Compound & Space group & Case & Theory & Remark & Result \\
\hline
LuIn2 & P6/mmm, hexagonal & - & r²SCAN & without LO-TO splitting & top zone-centre optical mode 163 cm^-1 \\
Hf3Pd4Si4 & Immm, orthorhombic & - & SevenNet-l3i5 (machine-learned potential) & - & formation energy per atom -0.8 eV atom⁻¹ \\
V5Zn2Al & I4/mmm, tetragonal & - & PBEsol & - & minimum optical phonon frequency ω_min at the Γ point (imaginary modes negative) 139.5 cm^-1 \\
Cu2InSn & Pmmn, orthorhombic & starting from the Pmmn structure & PET-OMat-S (machine-learned potential) & - & average volume per atom 19 Å³/atom \\
VMnAl2 & P4/mmm, tetragonal & - & PBEsol & - & average volume per atom 13 Å³/atom \\
MoSn3S4Se4 & Pm, monoclinic & - & r²SCAN+rVV10 & - & electronic DOS in a window of about ±0.4 eV centered on the Fermi energy 0.267 states/eV per atom \\
ordered GaP0.4As0.2Sb0.4 & R3m, rhombohedral & - & PET-MAD-S 1.6 (machine-learned potential) & - & formation energy per atom -0.3 eV atom⁻¹ \\
Y2ScAlO6 & R-3, rhombohedral & -1.6% uniaxial deformation along [0001] & PBEsol & - & computed lowest direct bandgap 4.206 eV \\